DFT results

NbMoS3Se, substitutional chlorine on the sulfur site (site 1 of 3) in a sheet, 8.33% Cl doping by PBE => thickness d from the bottommost to the topmost atom 3.373 Å, average nearest-neighbor distance at the 3-coordinate dopant site 2.536 Å, per-atom area change ΔA/A0 -0.148 %